DFT results

Crystal, Space group, System, Functional, Remark, Result
monoclinic ZrO2, P21/c, "Sc on Zr's site, net spin 1 μB at charge 0 and 0 μB at charge -1", HSE, the same atoms are lower as another defect; from an extrapolated curve; such values missed their lab check, "reorganization energy in charge state 0, from the optimized geometry of charge state -1 1.09 eV; Huang–Rhys S of the final charge state 0 after a vertical transition at the geometry of charge state -1 27"
Al2O3, R-3c, "cleavage through a sheet of Si on Al sites in the (01-12) plane, corundum-type structure, 2.05 Si per nm² or 1 per 2 primitive cells of the plane, neutral cell, cut between atomic planes 1.35 Å apart, with O outermost on both sides", r²SCAN, -, maximum local magnetic moment at a rigid opening of 0.25 Å 0.38 μ_B; maximum local magnetic moment at a rigid opening of 0.38 Å 0.37 μ_B; maximum local magnetic moment at a rigid opening of 0.45 Å 0.37 μ_B; maximum local magnetic moment at a rigid opening of 0.65 Å 0.36 μ_B; maximum local magnetic moment at a rigid opening of 0.9 Å 0.35 μ_B; maximum local magnetic moment at a rigid opening of 1.4 Å 0.32 μ_B
hafnium oxide (HfO2), No. 29, "strontium–strontium defect pair (Sr_Hf–Sr_Hf), charge 0, spin 1, about C1 symmetry, nucleus: O with 1 O at 1.46 Å, 2 Hf at 2.09 to 2.56 Å and 2 Sr at 2.39 to 2.48 Å, part of the defect, 3.35 Å from the atom with the most spin", PBEsol on HSE06 geometries, the electron may be partly the host's own, ¹⁷O hyperfine coupling (A_xx + A_yy + A_zz)/3 0.12 MHz; anisotropic part b of the ¹⁷O hyperfine interaction (A∥ = a_iso + 2b) -0.82 MHz; nuclear quadrupole coupling constant of ¹⁷O -18.1 MHz; net unpaired spin inside the atomic Voronoi polyhedron 0.008 electrons
amorphous ternary oxide containing indium and zinc in a mole ratio of 5 to 1, -, "O atom (bonded to 4 In at 2.12 to 2.26 Å), defect-free, melt-quenched sample 4", HSE06 on r2SCAN geometries, such values missed their lab check; a learned potential made the glass, ¹⁷O NMR quadrupolar coupling parameter C_Q 2.30 MHz
"MoO2Cl2* → MoO2Cl* + Cl* on H-precovered, Si-terminated Mo3Si(110) (14.8 H/nm²)", -, lateral cell area: 1.35 nm², rev-vdW-DF2, "this method missed its lab check on clean surfaces' barriers; the layer rearranges into a higher form than its reference, and a lower one may exist; an adsorbed state may be short-lived", "intrinsic activation energy of the surface step, from the adsorbed reactant 0.51 eV"
a-In–Ga–Zn–O with cation ratio In:Ga:Zn = 1:3:2, -, "O atom (of a hydroxyl; neighbours Zn at 2.01 Å (which has 4 O), In at 2.21 Å (5 O), Zn at 2.23 Å (4 O); H at 0.971 Å; 0.97 Å from the defect) at interstitial H (charge +1; as a hydroxyl; nearest metals Zn at 2.4 Å, In at 2.5 Å, Zn at 2.6 Å, Ga at 2.8 Å and Zn at 3.5 Å)", r2SCAN with a full core hole, such values missed their lab check; a learned potential made the glass, O K-edge onset energy relative to that of the same atom in the defect-free cell 2.26 eV; shift in the center of gravity of the O K-edge absorption relative to the same atom without the defect 0.76 eV
Mo–O bond breaking mediated by two HF in the MoO3 model compound MoO2(OH)-OMoO2OH in water, -, "with 3 extra waters treated explicitly, 1 mol L⁻¹ preassembled etchant, metal first coordinates the incoming group", ωB97M-V/C-PCM//B3LYP-D4, "this method missed its lab check; a lower path may exist; the metal has fewer neighbors than in many solids, so may react far more easily than its film; the metal may hold too few waters; ωB97M-V's barriers on metals are below measured ones; forms with a further bridge, which can be much lower, were left out", maximum Gibbs energy rise from the reactants or any minimum to a later transition state at 25 °C 35.0 kJ mol⁻¹; base-10 logarithm of the per-bond Eyring rate in s⁻¹ at 25 °C and a pre-associated etchant concentration of 1 mol L⁻¹ 6.7
cluster of 2 Mg atoms on W(110) precovered with 0.5 ML of O at threefold sites in a (2×1) pattern, -, "lowest energy found, reactions with the surface allowed", r2SCAN+rVV10, "it reacts with the surface, and a lower structure may well be missing", "r_min(Mg-Mg) within the cluster 2.83 Å; shortest adsorbate–O(surface) distance 1.98 Å; Σm_Hirshfeld over the cluster atoms (spin only) 0.0 μ_B; metal–support adhesion energy of the whole cluster, with the free cluster held in its adsorbed shape (positive if bound) 4.45 eV"
clean Ge(001)-2×1, -, "band of the scissor of PH2 bonded to Ge (one mode per cell) at the reacting site after the step PH3(g) → PH2* + H* (at the two atoms of one dimer (bare Ge and bare Ge)), 2.6 nm² cell", rev-vdW-DF2, the product may have lower forms, harmonic vibrational frequency 1048 cm-1
MgO, Fm-3m, "recoiling Mg atom, bonded to 6 O, 184-atom cell at 0 K, kicked along [-1 -0.88 -0.23], 42° from pointing at a bonded neighbour, on a line that passes 0.6 Å from the Mg atom 2.9 Å ahead", r2SCAN molecular dynamics, "this method missed its lab check in oxides; may depend on the cell's size, as an interstitial ended nearer an image of its vacancy; from the kinematics of one head-on collision with a free atom", minimum xenon ion kinetic energy to reach the recoil threshold for any stable defect 134 eV; minimum incident electron energy to transfer the threshold displacement energy (any surviving defect) 520 keV
V_O near the a-SiO2/1L-MoS2 interface, -, "4.5 Å into the amorphous SiO2 from interface 1, total charge 0, reaction: Si-Si + a free H atom → Si• + H-Si, or a bridge of H", LC-ωPBE, one path at one site in one model; may include a change elsewhere in the stack; not checked against measurements, "relative energy of the transition state, referenced to the neutral site plus a free H atom 0.14 eV; E_fin relative to the isolated neutral site and a free H atom -0.66 eV"
the reaction Mo(N(CH3)2)4* → Mo(N(CH3)2)3* + N(CH3)2* on Si-terminated tetragonal MoSi2(112) precovered with 19.4 Mo per nm², -, 1.65 nm² cell, harmonic transition-state theory on RPBE//rev-vdW-DF2, "may be too fast, as any rise to the separated fragments isn't counted", "log10 of the forward rate constant in s⁻¹ at 200 °C 9.9; log10 of the forward rate constant in s⁻¹ at 300 °C 10.4; log10 of the forward rate constant in s⁻¹ at 400 °C 10.7; log10 γ at 300 °C, γ = reaction probability per gas-surface collision 0.0"
InGaZnO4, P2/m, "Rh on Ga's site, Ga and Zn ordered in rows, charge -1, spin 1/2, about Cs symmetry, nucleus: Rh with 5 O at 2.07 to 2.25 Å, part of the defect and with the most spin", r2SCAN on HSE06 geometries, "transition-metal guests' couplings missed their lab check; the orbital term is left out, and may be large", ¹⁰³Rh isotropic hyperfine parameter a 17.6 MHz; anisotropic ¹⁰³Rh hyperfine constant b (A∥ = a + 2b) -19.8 MHz
alpha-quartz GeO2, P3121, "Ti on Ge's site, charge +1, spin 1/2, about C1 symmetry, nucleus: Ge with 4 O at 1.73 to 1.76 Å, 4.36 Å from the atom with the most spin", r2SCAN on HSE06 geometries, "a lower, rearranged state exists; the isotropic part lacks core polarization", a_iso(⁷³Ge) 1.52 MHz; ⁷³Ge anisotropic hf coupling A_aniso (A∥ = A_iso + 2A_aniso) -0.02 MHz
(111) face of silicon whose topmost atoms each carry a single hydrogen atom, -, "Br atom (bonded to Si of the surface; one of 2 alike) of reacted Br2 (split into 2 × Br (on Si)), surface concentration Γ = 0.87 nm⁻²", HSE06 ΔSCF on r2SCAN+rVV10 geometries, "its lab check passed, but had no case like this; other products may be lower", binding energy E_b of the bromine 3d5/2 level with respect to the vacuum level of the surface without adsorbates (calibrated to one measured line) 73.93 eV
"F/H-terminated GaN(10-10) (one F per surface Ga, one H per surface N)", -, "etch step *Ga + *NH2 + HF(g) → *Ga-F + NH3(g) (HF turning NH2 into NH3; once the site has reacted with 1 HF), 0.99 nm² slab model", HSE06-D3(BJ)//r2SCAN+rVV10, the saddle covers only a later part of the step, "calculated band gap of the thin slab at the transition state, including surface states 3.78 eV"